| compound | symmetry | method | result |
|---|---|---|---|
| Sc3ZrSn2C2 | P3m1, #156 | r2SCAN | resistivity times mean free path along worst axis 220 ×10⁻¹⁶ Ω m² |
| VPd3Pt4 | I4/mmm, #139 | r2SCAN | resistivity times mean free path along worst axis 16.8 ×10⁻¹⁶ Ω m² |
| Pd8AlSi2 | C2/m, #12 | r2SCAN | resistivity times mean free path along worst axis 15.2 ×10⁻¹⁶ Ω m² |
| CaY5S6 | C2/m, #12 | r2SCAN | resistivity times mean free path along worst axis 18.6 ×10⁻¹⁶ Ω m² |
| La3Ag4Ga2 | C2/m, #12 | r2SCAN | resistivity times mean free path along worst axis 21.3 ×10⁻¹⁶ Ω m² |
| BaPd2Sn2 | C2/m, #12 | r2SCAN | resistivity times mean free path along worst axis 22.2 ×10⁻¹⁶ Ω m² |
| Ti2TaMo2 | R-3m, #166 | r2SCAN | resistivity times mean free path along worst axis 10.6 ×10⁻¹⁶ Ω m²; spin polarisation of current 1 % |
| Ba3Co4Si16 | I4/mmm, #139 | r2SCAN | resistivity times mean free path along worst axis 21.8 ×10⁻¹⁶ Ω m² |
| YMg4Ag | Pmma, #51 | r2SCAN | resistivity times mean free path along worst axis 22.6 ×10⁻¹⁶ Ω m² |
| SrMgInAl2 | Imm2 | r2SCAN | resistivity times mean free path along worst axis 49.8 ×10⁻¹⁶ Ω m² |
| CaPd5Si | P4/mmm, #123 | r2SCAN | resistivity times mean free path along worst axis 22.8 ×10⁻¹⁶ Ω m² |
| La2Pd6Cu | C2/m | r2SCAN | resistivity times mean free path along worst axis 38.2 ×10⁻¹⁶ Ω m² |
| Hf3Ir2CuAl3 | P-62m, #189 | r2SCAN | resistivity times mean free path along worst axis 149 ×10⁻¹⁶ Ω m² |
| IrPtGa2 | P4/mmm, #123 | r2SCAN | resistivity times mean free path along worst axis 16.0 ×10⁻¹⁶ Ω m² |
| Ni2GaSe2S | Cc, #9 | r2SCAN | resistivity times mean free path along worst axis 814 ×10⁻¹⁶ Ω m² |
| AlRhO4 | I41md, #109 | r2SCAN | resistivity times mean free path along worst axis 161 ×10⁻¹⁶ Ω m² |